Calculated properties

| compound | space group | functional | mean distance from Se to its 2 nearest neighbours [Å] |
|---|---|---|---|
| CsAlSeS | Ama2 | r2SCAN meta-GGA | 2.393 |
| KGaGeSe3S | P1 | r2SCAN meta-GGA | 2.400 |